First-principles data

Within ωB97X-D3(BJ), the reactant complex of the gas-phase oxygen transfer Ni(CO)3 + N2O → NiO(CO)3 + N2 (multiplicity = 1) is found to have a scissile N–O bond distance of 1.18 angstrom, a MBO of the N–O bond that breaks in the reaction of 1.87, a Ni-O internuclear distance for the bond formed in going from reactants to products of 4.35 angstrom and a Ni-O Mayer bond order (bond formed by the reaction) of 0.00.
Within ωB97X-D3(BJ), the product complex of the gas-phase oxygen transfer Ru(PhEt) + N2O → RuO(PhEt) + N2 (triplet; PhEt: ethylbenzene) is found to have a scissile N–O bond distance of 2.69 angstrom, a MBO of the N–O bond that breaks in the reaction of 0.00, a Ru-O internuclear distance for the bond formed in going from reactants to products of 1.77 angstrom and a Ru-O Mayer bond order (bond formed by the reaction) of 1.50.